titanium monosilicide in Pnma, #62, vacancy-assisted Pt migration, Si-site substitution plus Si vacancy, b < c < a cell convention / RPBE on r²SCAN geometries (remark: the same calculation in r2SCAN missed its lab check; an upper bound) / activation energy of diffusion at a fixed vacancy concentration: 2.69 eV
titanium diboride in P6/mmm, #191, vacancy-assisted Hf migration, on the Ti sublattice, in a pair with one Ti vacancy / r²SCAN (remark: this method missed its lab check; may not be converged with the cell's size) / activation energy of diffusion at a fixed vacancy concentration: 6.61 eV
AlOs in Pm-3m, #221, vacancy-assisted Y migration, on the Al sublattice, in a pair with one Al vacancy / optB86b-vdW on r²SCAN geometries (remark: the same calculation in r2SCAN missed its lab check; an upper bound) / activation energy of diffusion at a fixed vacancy concentration: 3.37 eV
Ti2CN in I4_1/amd, #141, vacancy-assisted In migration, alloy with ordered site occupancy, diffusing atom at a Ti lattice site, forming a pair with a missing Ti atom / r²SCAN (remark: this method missed its lab check) / activation energy of diffusion at a fixed vacancy concentration: 4.12 eV
copper dialuminide in I4/mcm, #140, vacancy-assisted Cd migration, on the Al sublattice, in a pair with one Al vacancy / optB86b-vdW on r²SCAN geometries (remark: the same calculation in r2SCAN missed its lab check; an upper bound) / activation energy of diffusion at a fixed vacancy concentration: 0.42 eV
niobium carbide in Fm-3m, #225, vacancy-assisted Ge migration, on the Nb sublattice, in a pair with one Nb vacancy / r²SCAN (remark: this method missed its lab check) / activation energy of diffusion at a fixed vacancy concentration: 3.99 eV
rhodium aluminide in Pm-3m, #221, vacancy-assisted Zn migration, on the Rh sublattice, in a pair with one Rh vacancy / PBEsol on r²SCAN geometries (remark: the same calculation in r2SCAN missed its lab check; an upper bound) / activation energy of diffusion at a fixed vacancy concentration: 3.37 eV
dimolybdenum carbide in Pbcn, #60, vacancy-assisted Ca migration, replacing molybdenum, paired with a molybdenum vacancy, with a < c < b / r²SCAN (remark: this method missed its lab check) / activation energy of diffusion at a fixed vacancy concentration: 2.37 eV
Nb4N3 in I4/mmm, #139, vacancy-assisted Na migration, on the Nb sublattice, in a pair with one Nb vacancy / RPBE on r²SCAN geometries (remark: the same calculation in r2SCAN missed its lab check) / activation energy of diffusion at a fixed vacancy concentration: 3.38 eV
ruthenium monosilicide in Pm-3m, #221, vacancy-assisted Na migration, on the Si sublattice, in a pair with one Si vacancy / r²SCAN (remark: this method missed its lab check; may not be converged with the cell's size) / activation energy of diffusion at a fixed vacancy concentration: 2.76 eV
iridium monosilicide in Pnma, #62, vacancy-assisted Au migration, at a Si lattice site with a paired Si vacancy, cell axes ordered b < a < c / optB86b-vdW on r²SCAN geometries (remark: the same calculation in r2SCAN missed its lab check) / activation energy of diffusion at a fixed vacancy concentration: 0.50 eV
IrAl in Pm-3m, W migration by the vacancy mechanism, on Ir's site, paired with a vacancy of Ir / optB86b-vdW on r²SCAN geometries (remark: the same calculation in r2SCAN missed its lab check; may not be converged with the cell's size; a structure wasn't relaxed in its final electronic state; an upper bound) / activation energy of diffusion at a fixed vacancy concentration: 4.85 eV
dinickel silicide in Pnma, #62, vacancy-assisted Sb migration, Sb_Ni + V_Ni start, lowest-energy pair with Sb on the Si site, axes b < a < c / RPBE on r²SCAN geometries (remark: the same calculation in r2SCAN missed its lab check; an upper bound) / activation energy of diffusion at a fixed vacancy concentration: 0.65 eV
trimolybdenum silicide in Pm-3n, #223, vacancy-assisted Bi migration, on the Mo sublattice, in a pair with one Mo vacancy / PBEsol on r²SCAN geometries (remark: the same calculation in r2SCAN missed its lab check; an upper bound) / activation energy of diffusion at a fixed vacancy concentration: 1.47 eV
trinickel silicide in Pm-3m, #221, vacancy-assisted La migration, on the Ni sublattice, in a pair with one Ni vacancy / RPBE on r²SCAN geometries (remark: the same calculation in r2SCAN missed its lab check; an upper bound) / activation energy of diffusion at a fixed vacancy concentration: 0.29 eV
MoSi2 in I4/mmm, V migration by the vacancy mechanism, on Mo's site, paired with a vacancy of Mo / RPBE on r²SCAN geometries (remark: the same calculation in r2SCAN missed its lab check; may not be converged with the cell's size; an upper bound) / activation energy of diffusion at a fixed vacancy concentration: 5.81 eV
HfB2 in P6/mmm, Mo migration by the vacancy mechanism, on Hf's site, paired with a vacancy of Hf / r²SCAN (remark: this method missed its lab check; may not be converged with the cell's size; a lower path may be missing) / activation energy of diffusion at a fixed vacancy concentration: 6.04 eV
TaN in P-6m2, Y migration by the vacancy mechanism, on Ta's site, paired with a vacancy of Ta / optB86b-vdW on r²SCAN geometries (remark: the same calculation in r2SCAN missed its lab check) / activation energy of diffusion at a fixed vacancy concentration: 2.97 eV
TiRu in Pm-3m, #221, vacancy-assisted Si migration, on the Ru sublattice, in a pair with one Ru vacancy / RPBE on r²SCAN geometries (remark: the same calculation in r2SCAN missed its lab check; a structure wasn't relaxed in its final electronic state; an upper bound) / activation energy of diffusion at a fixed vacancy concentration: 3.54 eV
tungsten carbide in P-6m2, #187, vacancy-assisted Cr migration, on the W sublattice, in a pair with one W vacancy / PBEsol on r²SCAN geometries (remark: the same calculation in r2SCAN missed its lab check) / activation energy of diffusion at a fixed vacancy concentration: 3.87 eV